DFT results

crystal & symmetry & functional & mean atomic volume [Å³ per atom] \\
\hline
TiSiGe & F222 & PBEsol & 15 \\